First-principles data

formula	symmetry	theory	result	observed
AlSbO₄ (aluminum antimonate)	Cmmm, No. 65	r²SCAN	theoretical density 5.77 g/cc; energy relative to the most stable decomposition products 8 meV atom⁻¹; E_coh 5.22 eV atom⁻¹	-
YAg₃Te₃	R-3, No. 148	r2SCAN+rVV10	theoretical density 6.97 g/cc; energy relative to the most stable decomposition products 11 meV atom⁻¹; E_coh 3.69 eV atom⁻¹	-
MgAl2Se4	R-3m	r2SCAN+rVV10	theoretical density 3.90 g/cc; energy relative to the most stable decomposition products 23 meV atom⁻¹; E_coh 4.00 eV atom⁻¹	-
hexagonal YPdAl	-	r²SCAN	theoretical density 6.20 g/cc; energy relative to the most stable decomposition products 15 meV atom⁻¹; E_coh 4.84 eV atom⁻¹; total density of states (TDOS) at E_F 0.67 per eV per atom	-
La10Te19	P42/n	r2SCAN+rVV10	theoretical density 6.70 g/cc; energy relative to the most stable decomposition products -8 meV atom⁻¹; E_coh 4.79 eV atom⁻¹	-
TiNb₃O₆	R-3, No. 148	r²SCAN	theoretical density 5.37 g/cc; energy relative to the most stable decomposition products -53 meV atom⁻¹; E_coh 6.89 eV atom⁻¹	-
KLaTe₂	R-3m, No. 166	r²SCAN	theoretical density 4.58 g/cc; energy relative to the most stable decomposition products -110 meV atom⁻¹; E_coh 4.10 eV atom⁻¹	-
Nd2Pd21As6	Fm-3m	r²SCAN	theoretical density 10.27 g/cc; energy relative to the most stable decomposition products -12 meV atom⁻¹; total density of states (TDOS) at E_F 0.27 per eV per atom	-
Cu₃VO₄ (copper(I) vanadate)	I-42m, No. 121	r2SCAN+rVV10	theoretical density 5.60 g/cc; energy relative to the most stable decomposition products 65 meV atom⁻¹; E_coh 4.94 eV atom⁻¹	-
Bi₂Al₄O₉	Pbam, No. 55	r²SCAN	theoretical density 6.22 g/cc; energy relative to the most stable decomposition products -26 meV atom⁻¹; E_coh 5.62 eV atom⁻¹	density = 6.12 g/cm³
BaSrNiWO₆	F-43m, No. 216	r2SCAN+U	theoretical density 7.32 g/cc; energy relative to the most stable decomposition products 11 meV atom⁻¹	-
Nb₂ReMn₃	P6₃/mmc, No. 194	r²SCAN	theoretical density 10.03 g/cc; energy relative to the most stable decomposition products 25 meV atom⁻¹; E_coh 5.10 eV atom⁻¹; total density of states (TDOS) at E_F 0.88 per eV per atom	-